Computed values

ωB97M-V//ωB97X-D3(BJ) predicts that gas-phase NiCl2(C2H4) fragmenting into NiCl(C2H4) and atomic chlorine (remark: not checked against measurements) has a bond dissociation energy (BDE) at 0 K of 2.68 eV.
LAK on r²SCAN geometries gives an O atom (bonded to 2 Ga and 2 Zn; 3.87 Å from the defect) at an O vacancy (charge 0; the missing O was bonded to 2 Ga and 1 Zn; nearest metals Ga at 1.6 Å, Zn at 1.6 Å, Ga at 1.7 Å, Zn at 3.1 Å and In at 3.3 Å) in amorphous InGaZnO4 (remark: such values missed their lab check; a learned potential made the glass) a ¹⁷O quadrupolar coupling constant C_Q of -1.51 MHz.
optB88-vdW//r²SCAN+rVV10 predicts that the reaction MoO2Br2 → MoO2Br2* (in which the surface's Si-N bond parts) on amorphous Si3N4 with 4.3 NH2 and 4.3 NH per nm² (1.16 nm² cell) (remark: not checked against measurements; its edge-sharing tetrahedra may be unusually reactive; one patch of a glass that a learned potential made; the slab has a lower form) has a ΔE_rxn (separated reactants → adsorbed products, surface annealed) of -1.48 eV.
CCSD(T)//ωB97X-D3(BJ) predicts that gas-phase BBrI fragmenting into BI and atomic bromine (remark: not checked against measurements) has a bond dissociation energy (BDE) at 0 K of 2.78 eV.